Within r²SCAN+rVV10, the (10-2) surface of SrSbAs (P2_1/m) (Sb termination above Sr) is found to have a vertical relaxation of surface antimony (negative towards the centre of the slab) of 0.15 Å.

The (100) surface of LaMoO4 (Cmcm) (LaMoO4 termination above LaMoO4) was studied in r²SCAN+U, where its vertical relaxation of surface molybdenum (negative towards the centre of the slab) equals -0.28 Å and its vertical relaxation of surface lanthanum (negative towards the centre of the slab) equals -0.15 Å.

Within r2SCAN meta-GGA, the (110) surface of VWMo2 (Fm-3m) (ending in VWMo2 over VWMo2) is found to have a vertical relaxation of surface vanadium (negative towards the centre of the slab) of -0.12 Å, a vertical relaxation of surface tungsten (negative towards the centre of the slab) of -0.10 Å and a vertical relaxation of surface molybdenum (negative towards the centre of the slab) of -0.03 Å.

Within r²SCAN+U, the (100) surface of Cs2KMoF6 (Fm-3m) (a half-occupied layer of Cs termination above F) is found to have a vertical relaxation of surface cesium (negative towards the centre of the slab) of -0.34 Å.

Within r²SCAN+rVV10, the (201) surface of SnI2 (C2/m) (I termination above I and Sn) is found to have a vertical relaxation of surface iodine (negative towards the centre of the slab) of -0.07 Å.

Within r2SCAN meta-GGA, the (001) surface of Nd2US5 (Pnma) (S termination above 3 S) is found to have a vertical relaxation of surface sulfur (negative towards the centre of the slab) of -0.06 Å.

Within r2SCAN meta-GGA, the (110) surface of Y2RuZn4 (P4/nmm) (a half-occupied layer of YZn2 termination above Zn) is found to have a vertical relaxation of surface yttrium (negative towards the centre of the slab) of -0.01 Å.

The (001) surface of Ba4WN4Cl2 (P2_1/m) (Ba termination above Cl) was studied in r²SCAN+rVV10, where its vertical relaxation of surface barium (negative towards the centre of the slab) equals -0.07 Å.

The (001) surface of ScTi5N4 (C2/m) (a half-occupied layer of Ti termination above Ti and N) was studied in r2SCAN meta-GGA, where its vertical relaxation of surface titanium (negative towards the centre of the slab) equals -0.23 Å.

The (131) surface of Sc2HfP3 (C2/m) (Sc2HfP3 termination above Sc2HfP3) was studied in r2SCAN meta-GGA, where its vertical relaxation of surface phosphorus (negative towards the centre of the slab) equals 0.10 Å, its vertical relaxation of surface scandium (negative towards the centre of the slab) equals -0.12 Å and its vertical relaxation of surface hafnium (negative towards the centre of the slab) equals -0.20 Å.

Within r2SCAN meta-GGA, the (10-10) surface of NiAs-type MnSb (P63/mmc) (ending in Sb over 2 Mn) is found to have a vertical relaxation of surface antimony (negative towards the centre of the slab) of -0.04 Å.

The (021) surface of Sr2HfS4 (Pbam) (a half-occupied layer of S termination above a half-occupied layer of S and Sr) was studied in r²SCAN+rVV10, where its vertical relaxation of surface sulfur (negative towards the centre of the slab) equals -1.30 Å.